Calculated properties

DFT (PBEsol) predicts that BaMg<sub>5</sub>Ni<sub>2</sub> (space group C2/m) has an average DOS within approximately ±0.4 eV of the Fermi level of 0.596 states/eV per atom.

HSE06 hybrid DFT gives δ-molybdenum mononitride (space group P6<sub>3</sub>mc) an average DOS within approximately ±0.4 eV of the Fermi level of 0.274 states/eV per atom.

HSE06 hybrid DFT gives Hf<sub>2</sub>Cr<sub>3</sub>Al (space group R-3m) an average DOS within approximately ±0.4 eV of the Fermi level of 0.723 states/eV per atom.

HSE12s predicts that a neutral Te-on-Y antisite (next to 3 In, 2 Te and 10 Y) in Y<sub>10</sub>In<sub>3</sub>Te<sub>3</sub> (space group P-62m) (calculated in a cell of 32 atoms) has an average DOS within approximately ±0.4 eV of the Fermi level of 0.679 states/eV per atom.

vdW-DF-C09 gives a neutral In-on-Au antisite (11-fold site) in CoPdAu<sub>2</sub>In (space group P3m1) (calculated in a cell of 30 atoms) an average DOS within approximately ±0.4 eV of the Fermi level of 1.029 states/eV per atom, a spin polarization near the Fermi level of -1.05 %, a total spin magnetic moment of the cell of 0.353 μB and a largest local magnetic moment (spin contribution) of 1.858 μB.

r2SCAN meta-GGA predicts that Mg3ZrPd4 (space group P4/mmm) has an average DOS within approximately ±0.4 eV of the Fermi level of 0.484 states/eV per atom.

r2SCAN meta-GGA predicts that Co<sub>2</sub>Ni<sub>4</sub>CuPt<sub>3</sub> (space group C2) has an average DOS within approximately ±0.4 eV of the Fermi level of 0.911 states/eV per atom, a spin polarization near the Fermi level of -64.05 %, a largest local magnetic moment (spin contribution) of 2.089 μB and a mixing enthalpy with respect to Imm2 CoNi<sub>2</sub>Cu<sub>2</sub> and Imm2 CoNi<sub>2</sub>Pt<sub>2</sub> of -10.22 meV per atom.

r2SCAN meta-GGA predicts that Pt3Cu5 (space group Cmmm) has an average DOS within approximately ±0.4 eV of the Fermi level of 0.646 states/eV per atom.

DFT (PBEsol) gives a substitutional Cu impurity at the Au site in Pd<sub>3</sub>AuZn<sub>4</sub> (space group P4/mmm) (site fraction 1/4) an average DOS within approximately ±0.4 eV of the Fermi level of 0.267 states/eV per atom.

HSE06+D3(BJ) predicts that a neutral Bi self-interstitial in InBi<sub>2</sub>Te<sub>4</sub> (space group R-3m) (calculated in a cell of 28 atoms) has an average DOS within approximately ±0.4 eV of the Fermi level of 0.217 states/eV per atom.

DFT (PBEsol) predicts that a neutral W vacancy (site 3 of 6) in TaNbW<sub>14</sub> (space group Cmmm) (calculated in a cell of 32 atoms) has an average DOS within approximately ±0.4 eV of the Fermi level of 0.510 states/eV per atom.

rVV10 predicts that a substitutional In impurity at the Zr site (site 1 of 2) in HfZr<sub>2</sub>TiSe<sub>8</sub> (space group P3m1) (site fraction 1/8) has an average DOS within approximately ±0.4 eV of the Fermi level of 0.260 states/eV per atom.

HSE06 hybrid DFT gives a neutral La-on-Mg antisite in MgLa<sub>7</sub> (space group Fm-3m) (calculated in a cell of 32 atoms) an average DOS within approximately ±0.4 eV of the Fermi level of 1.071 states/eV per atom.

DFT (PBEsol) predicts that a substitutional Sb impurity at the Ta site in C40 tantalum disilicide (space group P6<sub>4</sub>22) (11.1% Sb doping) has an average DOS within approximately ±0.4 eV of the Fermi level of 0.316 states/eV per atom.

HISS predicts that Si substituting for Sn (next to 3 Ge and 1 Sn) in Sn2Ge3 (space group Cm) (1 in 12) has an average DOS within approximately ±0.4 eV of the Fermi level of 0.019 states/eV per atom.

optPBE-vdW predicts that neutral O in an interstitial position in vanadium metal (V) (space group Pm-3n) (calculated in a cell of 32 atoms) has an average DOS within approximately ±0.4 eV of the Fermi level of 1.257 states/eV per atom.

HSE06 hybrid DFT gives MgHf4InN2 (space group P-6m2) an average DOS within approximately ±0.4 eV of the Fermi level of 0.340 states/eV per atom.

AM05 predicts that a neutral Au self-interstitial in AuSbTe<sub>2</sub> (space group Cmmm) (calculated in a cell of 32 atoms) has an average DOS within approximately ±0.4 eV of the Fermi level of 0.472 states/eV per atom.

r2SCAN+SOC predicts that a neutral Bi vacancy (12-fold site) in La7Bi3N2 (space group I4/mmm) (24-atom cell) has an average DOS within approximately ±0.4 eV of the Fermi level of 0.862 states/eV per atom.

HSE06 hybrid DFT gives a neutral Ti-on-In antisite in Ti<sub>3</sub>InN<sub>2</sub> (space group P6<sub>3</sub>/mmc) (calculated in a cell of 48 atoms) an average DOS within approximately ±0.4 eV of the Fermi level of 0.415 states/eV per atom.

HISS gives a neutral Ga vacancy (11-fold site) in Rh<sub>3</sub>Ga<sub>4</sub> (space group R-3m) (calculated in a cell of 28 atoms) an average DOS within approximately ±0.4 eV of the Fermi level of 0.339 states/eV per atom.

MS-PBEl gives a neutral In self-interstitial in La<sub>3</sub>Rh<sub>2</sub>In<sub>3</sub> (space group P31m) (calculated in a cell of 24 atoms) an average DOS within approximately ±0.4 eV of the Fermi level of 0.649 states/eV per atom.

HSE06 hybrid DFT gives Y<sub>5</sub>Ir<sub>2</sub> (space group C2/c) an average DOS within approximately ±0.4 eV of the Fermi level of 0.772 states/eV per atom.

r2SCAN+rVV10 predicts that a substitutional Mg impurity at the Ti site in TiRhAs (space group P31m) (site fraction 1/9) has an average DOS within approximately ±0.4 eV of the Fermi level of 0.695 states/eV per atom.